Calculated properties

HSE06 hybrid DFT gives a random alloy of Ta0.5Sb1.5O5 (space group C2/c) a calculated VBM–CBM gap of 3.02 eV.

HSE06 hybrid DFT gives Zn2GaO2N(110) surface (space group Cmc21, no. 36) (ZnGaON-terminated, with ZnGaON beneath, from the bulk band edges) an E_vac − E_VBM of 6.84 eV.